[rev-vdW-DF2//r²SCAN+rVV10] α-cristobalite SiO2(101) at 4.9 NH2/nm², etch step (*O)2SiF2 + HF(g) + NH3(g) → (*O)SiF3 + *OH + NH3(g) (HF breaking the Si-O back bond, with NH3 as the proton's relay; once the site has reacted with 1 HF), cell area 1.63 nm² (remark: r2SCAN+rVV10 missed its lab check on barriers; the products lie above the transition state; the saddle covers only part of the step; the surface is metastable, as it has a lower form): activation barrier (from the adsorbed state) = 0.44 eV, transition-state energy (relative to the separated reactants) = -0.74 eV
[ωB97M-V//r²SCAN+rVV10 with a CCSD(T) cluster correction] H-covered Ge(110), reaction SiH3CH3(g) + H* → SiH2CH3* + H2(g) (exchange with a surface group; the two bonds swap partners) at a surface Ge atom, 1.36 nm² cell (remark: not checked against measurements): activation barrier (from the adsorbed state) = 2.57 eV, transition-state energy (relative to the separated reactants) = 2.33 eV, reverse barrier (from the adsorbed products) = 2.67 eV, overall barrier (largest rise from any state to a later one, desorption included) = 2.57 eV
[HSE06-D3(BJ)//r²SCAN+rVV10] Si(100)-(2×1):Cl with one Cl on each dimer atom, etch step (*Ge)2(*GeCl)SiCl + Cl(g) → (*Ge)(*GeCl)SiCl2 + *Ge• (Cl• breaking the Si-Ge back bond, from the Si side; Ge in place of three of the site's Si neighbours), 1.18 nm² supercell (remark: this method missed its lab check on barriers; a structure isn't fully relaxed; its electronic state is in doubt; semilocal DFT tends to lower or remove radicals' barriers; the saddle covers only part of the step; the saddle may be that of another motion): activation barrier (from an intermediate) = 0.50 eV